| Compound | Space group | Case | Method | Remark | Result |
|---|---|---|---|---|---|
| HfTi$_2$Nb$_3$N$_6$ | C2/m | -2% uniaxial strain along [001] | SevenNet-0 (machine-learned potential) | - | volume per atom 11 Å³ per atom |
| ordered In$_{0.25}$Sc$_{0.25}$Al$_{0.5}$N | P3m1 | at 3 GPa | PBE | - | computed E$_g$ 1.7 eV |
| AlZn | P-6m2 | - | PBE+D3 | - | computed E$_g$ 0.0 eV |
| CdAl$_4$ | R$\bar{3}$m | +2% uniaxial strain along [11-20], other dimensions held | SevenNet-l3i5 (machine-learned potential) | - | strain energy E$_s$ 2.146 meV per atom; uniaxial stress (tension positive) 1.807 GPa |
| WTiS3Se | P3m1 | at 1.5 GPa | LDA | - | density of states N(E) averaged over approximately E$_F$ ± 0.2 eV 0.287 states/eV per atom |
| ordered WSe$_{1.25}$Te$_{0.75}$ | P3m1 | -0.5% uniaxial strain along [1-100] | SevenNet-0+D3(BJ) (machine-learned potential) | - | strain energy E$_s$ 0.130 meV per atom; uniaxial stress (tension positive) -0.389 GPa |
| Ga3AlP4 | R3m | - | PET-OMat-S (machine-learned potential) | - | volume per atom 21 Å³ per atom |
| Ba$_3$ZrTi$_2$O$_9$ | Pmm2 | at 16 GPa | PBE | doubtful | orientationally averaged effective hole mass (harmonic average) 1.188 m0 |